Calculated properties

Formula & Space group & Functional & Remark & Surface energy [J/m²] \\
\hline
Re$_3$B(10$\bar{1}$4) surface & R$\bar{3}$c & DFT (r2SCAN) & - & 2.47 \\
ZnGa$_2$S$_4$(101) surface & P$\bar{4}$2m & DFT (r2SCAN) & may be polar & 0.75 \\